First-principles data

According to the study of doping limits (r2SCAN+rVV10, against HSE06's band edges), monoclinic Sb3 Se6 Y1 (#11) has a n-type doping limit below the conduction-band bottom of 0.74 eV.
According to the study of doping limits (r2SCAN, against HSE06's band edges), CdBeS2 (Pna21) has a n-type doping limit below the conduction-band bottom of 0.45 eV, a p-type doping limit above the valence-band top of -0.09 eV and a higher doping limit of 0.45 eV.
According to the study of doping limits (r2SCAN, against HSE06's band edges), rhombohedral Mo1 O6 Sr3 (#148) has a n-type doping limit below the conduction-band bottom of -0.47 eV, a p-type doping limit above the valence-band top of 1.29 eV and a lower doping limit of -0.47 eV.
According to the study of doping limits (r2SCAN, against HSE06's band edges), monoclinic Hg1 O4 Sm2 (#12) has a n-type doping limit below the conduction-band bottom of 0.79 eV and a p-type doping limit above the valence-band top of 1.02 eV.
At the the study of doping limits (r2SCAN, against HSE06's band edges) level, orthorhombic silver gallium disulfide shows a n-type doping limit below the conduction-band bottom of 0.63 eV, a p-type doping limit above the valence-band top of -0.04 eV and a lower doping limit of -0.04 eV.
According to the study of doping limits (r2SCAN, against HSE06's band edges), tetragonal Cd1 Mg1 P4 Si2 (#82) has a n-type doping limit below the conduction-band bottom of -0.21 eV and a p-type doping limit above the valence-band top of 0.25 eV.
According to the study of doping limits (r2SCAN, against HSE06's band edges), hexagonal Bi2 O9 Si3 (#176) has a n-type doping limit below the conduction-band bottom of 0.99 eV and a p-type doping limit above the valence-band top of 0.78 eV.
According to the study of doping limits (r2SCAN+rVV10, against HSE06's band edges), tetragonal Al1 K1 Te2 (#140) has a n-type doping limit below the conduction-band bottom of 0.40 eV.
At the the study of doping limits (r2SCAN, against HSE06's band edges) level, Ga2Ti2O7 (P21/c) shows a n-type doping limit below the conduction-band bottom of 1.03 eV and a p-type doping limit above the valence-band top of 1.90 eV.
At the the study of doping limits (r2SCAN, against HSE06's band edges) level, pyrochlore LHO shows a n-type doping limit below the conduction-band bottom of 0.81 eV and a p-type doping limit above the valence-band top of 1.17 eV.
According to the study of doping limits (r2SCAN, against HSE06's band edges), Nd4N2S3 (C2/m) has a n-type doping limit below the conduction-band bottom of -0.92 eV, a p-type doping limit above the valence-band top of 0.76 eV and a lower doping limit of -0.92 eV.
At the the study of doping limits (r2SCAN, against HSE06's band edges) level, rhombohedral Be1 S4 Zn3 (#160) shows a n-type doping limit below the conduction-band bottom of 0.94 eV, a p-type doping limit above the valence-band top of -0.28 eV and a higher doping limit of 0.94 eV.